DFT results

When Se8S (C2) is calculated with r2SCAN's bands fitted to HSE06's (with spin-orbit coupling), the HSE06+SOC band gap of the bands used is 1.50 eV.

When KAg₃Sn₄Si₆As₁₂ (R3m) (temperature: 300, bands: hse06, carriers: holes, doping: 19) is calculated with r2SCAN's bands fitted to HSE06's (with spin-orbit coupling), the HSE06+SOC band gap of the bands used is 0.50 eV.

When Zn2WO4 (C2/c) is calculated with r2SCAN's bands fitted to HSE06's (with spin-orbit coupling), the HSE06+SOC band gap of the bands used is 1.83 eV.

We ran r2SCAN's bands fitted to HSE06's (with spin-orbit coupling) on Sc2S3 (Fddd) and found that its HSE06+SOC band gap of the bands used is 1.96 eV.

When Sn₃Te₂Se (Pnma) (temperature: 900, bands: hse06, carriers: holes, doping: 19) is calculated with r2SCAN's bands fitted to HSE06's (with spin-orbit coupling), the HSE06+SOC band gap of the bands used is 0.39 eV.

When Tl₂In₂Ga₂Te₉ (P4̄) (temperature: 600, bands: hse06, carriers: electrons, doping: 19) is calculated with r2SCAN's bands fitted to HSE06's (with spin-orbit coupling), the HSE06+SOC band gap of the bands used is 1.26 eV.

We ran r2SCAN's bands fitted to HSE06's (with spin-orbit coupling) on ordered ZnSb₀.₅As₀.₅ (Pca2₁) (temperature: 600, bands: hse06, carriers: holes, doping: 19) and found that its HSE06+SOC band gap of the bands used is 0.47 eV.

We ran r2SCAN's bands fitted to HSE06's (with spin-orbit coupling) on HgS (Pnma) (temperature: 900, bands: hse06, carriers: electrons, doping: 19) and found that its HSE06+SOC band gap of the bands used is 2.34 eV.

When ordered Cd₀.₅Zn₀.₅Sb (P2₁2₁2₁) (temperature: 300, bands: hse06, carriers: electrons, doping: 19) is calculated with r2SCAN's bands fitted to HSE06's (with spin-orbit coupling), the HSE06+SOC band gap of the bands used is 0.43 eV.

When beta-InSe (P63/mmc) is calculated with r2SCAN's bands fitted to HSE06's (with spin-orbit coupling), the HSE06+SOC band gap of the bands used is 1.19 eV.

When LiGa₆Si (Imm2) is calculated with r2SCAN's bands fitted to HSE06's (with spin-orbit coupling), the HSE06+SOC band gap of the bands used is 0.98 eV.

When Ag3Cu3P2S8 (P1) is calculated with r2SCAN's bands fitted to HSE06's (with spin-orbit coupling), the HSE06+SOC band gap of the bands used is 2.34 eV.

We ran r2SCAN's bands fitted to HSE06's (with spin-orbit coupling) on CsRh₅S₈ (C2/m) (temperature: 600, bands: hse06, carriers: holes, doping: 19) and found that its HSE06+SOC band gap of the bands used is 1.38 eV.

When TlSe-type TlInS₂ (temperature: 300, bands: hse06, carriers: electrons, doping: 19) is calculated with r2SCAN's bands fitted to HSE06's (with spin-orbit coupling), the HSE06+SOC band gap of the bands used is 1.18 eV.

We ran r2SCAN's bands fitted to HSE06's (with spin-orbit coupling) on Sr₂HgSn (Fm3̄m) (temperature: 600, bands: hse06, carriers: electrons, doping: 19) and found that its HSE06+SOC band gap of the bands used is 0.06 eV.

When Rb₄HgGa₁₂Sb₆P₄ (I4̄3m) (temperature: 900, bands: hse06, carriers: electrons, doping: 19) is calculated with r2SCAN's bands fitted to HSE06's (with spin-orbit coupling), the HSE06+SOC band gap of the bands used is 1.17 eV.